{"formula": "a-SiO2 functionalized with OH at 4.1 groups/nm²", "case": "adsorbed product of the step O-H* + SiHMe(OEt)2 → O-SiHMe(OEt)* + EtOH, surface coverage 0.69 nm⁻²", "xc": "r²SCAN on r²SCAN+rVV10 geometries", "remark": "one small patch, and a learned potential made the glass; the surface is metastable, as it has a lower form; the product may have lower forms", "shift of the vacuum level by the adsorbate (relative to the adsorbate-free surface) [eV]": -0.06}
{"formula": "fluorinated monoclinic HfO2(001) surface with 7.6 bridging F atoms per nm²", "case": "intact adsorbed pyridine, surface coverage 0.95 nm⁻²", "xc": "r²SCAN on r²SCAN+rVV10 geometries", "remark": "one of several forms of this termination; the surface is metastable, as it has a lower form", "shift of the vacuum level by the adsorbate (relative to the adsorbate-free surface) [eV]": -1.30}
{"formula": "amorphous Al2O3 with 7.2 OH per nm²", "case": "reacted atomic N (turned into NH (with H from the slab, on O)), coverage 0.90 per nm²", "xc": "r²SCAN on r²SCAN+rVV10 geometries", "remark": "one small patch, and a learned potential made the glass; the surface is metastable, as it has a lower form; other products may be lower", "shift of the vacuum level by the adsorbate (relative to the adsorbate-free surface) [eV]": -0.09}